[PBEsol ΔSCF on HSE06 geometries] HfO2/Si(001), Hf atom (bonded to 5 O at 2.01 to 2.11 Å; 3.6 Å into the amorphous HfO2 from the interface) in a stack (remark: atoms' shifts narrowly missed their lab check; one small model of the interface; a final state kept from drawing electrons into an empty level; the frozen core made Hf's shifts 21% too large in test molecules): Hf 4f chemical shift from the average binding energy in the bulk-like region of the amorphous HfO2 = 0.35 eV, initial-state contribution to the Hf 4f core-level shift relative to the mean line inside the amorphous HfO2 = 0.37 eV, core-hole screening contribution to the Hf 4f shift with respect to the average line in the interior of the amorphous HfO2 = -0.02 eV